With DFT-r2SCAN, we obtain for LaRh₅As₂ (Immm) a La 5d orbital occupancy per atom of 2.1, an occupied La 5d band center relative to the Fermi level of -2.70 eV, a La 4f orbital occupancy per atom of 0.2, an occupied La 4f band center relative to the Fermi level of -1.61 eV, a Rh 4d orbital occupancy per atom of 8.2 and an occupied Rh 4d band center relative to the Fermi level of -2.49 eV.

With DFT-r2SCAN, we obtain for Nb₄C₂AsS (P6̄m2) a Nb 4d orbital occupancy per atom of 4.1, an occupied Nb 4d band center relative to the Fermi level of -3.96 eV, a C 2p orbital occupancy per atom of 3.2, an occupied C 2p band center relative to the Fermi level of -4.85 eV, an As 4s orbital occupancy per atom of 1.5 and an occupied As 4s band center relative to the Fermi level of -11.93 eV.

Calculations on C₁₄H₁₃BrO₃ (P1̄) with r2SCAN+rVV10 yield a Br 4p orbital occupancy per atom of 4.9 and a VBM-referenced center of mass of the occupied Br 4p partial DOS of -2.02 eV.

With r2SCAN+rVV10, we obtain for CsSb2 (C2/m) a Cs 5p orbital occupancy per atom of 6.0, a VBM-referenced center of mass of the occupied Cs 5p partial DOS of -9.99 eV, a Sb 5s orbital occupancy per atom of 1.8, a VBM-referenced center of mass of the occupied Sb 5s partial DOS of -9.25 eV, a Sb 5p orbital occupancy per atom of 3.5 and a VBM-referenced center of mass of the occupied Sb 5p partial DOS of -2.68 eV.

With r2SCAN+rVV10, we obtain for C₅H₅BBrF₄N (C2/c) a N 2p orbital occupancy per atom of 3.5, a VBM-referenced center of mass of the occupied N 2p partial DOS of -6.11 eV, a Br 4p orbital occupancy per atom of 5.0, a VBM-referenced center of mass of the occupied Br 4p partial DOS of -1.42 eV, a F 2p orbital occupancy per atom of 5.6 and a VBM-referenced center of mass of the occupied F 2p partial DOS of -3.20 eV.

With DFT-r2SCAN, we obtain for Sr₄Rh₃O₁₀ (I4/mmm) a Rh 4d orbital occupancy per atom of 6.9, an occupied Rh 4d band center relative to the Fermi level of -3.97 eV, an O 2p orbital occupancy per atom of 5.1 and an occupied O 2p band center relative to the Fermi level of -3.51 eV.

With DFT-r2SCAN, we obtain for EuNi₂Sb₂ (I4/mmm) a Eu 5d orbital occupancy per atom of 1.8, a Eu 4f orbital occupancy per atom of 6.8, an occupied Eu 4f band center relative to the Fermi level of -0.37 eV, a Ni 3d orbital occupancy per atom of 9.0, an occupied Ni 3d band center relative to the Fermi level of -1.84 eV and a Sb 5s orbital occupancy per atom of 1.5.

Calculations on BaLaIn (P4/nmm) with DFT-r2SCAN yield an In 5s orbital occupancy per atom of 1.4, an occupied In 5s band center relative to the Fermi level of -5.02 eV, an In 5p orbital occupancy per atom of 2.8 and an occupied In 5p band center relative to the Fermi level of -0.90 eV.

With r2SCAN+rVV10, we obtain for C₁₃H₁₃N₃O (Pc) a N 2p orbital occupancy per atom of 3.7 and a VBM-referenced center of mass of the occupied N 2p partial DOS of -5.49 eV.

Calculations on CsHg₂InBr₈ (P1̄) with r2SCAN+rVV10 yield a Cs 5p orbital occupancy per atom of 6.0, a VBM-referenced center of mass of the occupied Cs 5p partial DOS of -6.79 eV, a Hg 5d orbital occupancy per atom of 10, a VBM-referenced center of mass of the occupied Hg 5d partial DOS of -5.83 eV, an In 5s orbital occupancy per atom of 0.9 and a VBM-referenced center of mass of the occupied In 5s partial DOS of -5.78 eV.

With DFT-r2SCAN, we obtain for Ti₂MnCo (P4/mmm) a Ti 3d orbital occupancy per atom of 2.9, an occupied Ti 3d band center relative to the Fermi level of -1.99 eV, a Mn 3d orbital occupancy per atom of 6.0, an occupied Mn 3d band center relative to the Fermi level of -1.37 eV, a Co 3d orbital occupancy per atom of 7.9 and an occupied Co 3d band center relative to the Fermi level of -2.24 eV.

With r2SCAN+U+rVV10, we obtain for Rb₂KTiBr₆ (Pmmn) a Rb 4p orbital occupancy per atom of 6.0, a VBM-referenced center of mass of the occupied Rb 4p partial DOS of -10.52 eV, a K 3p orbital occupancy per atom of 6.0, a VBM-referenced center of mass of the occupied K 3p partial DOS of -13.05 eV, a Ti 3d orbital occupancy per atom of 2.4 and a VBM-referenced center of mass of the occupied Ti 3d partial DOS of -2.23 eV.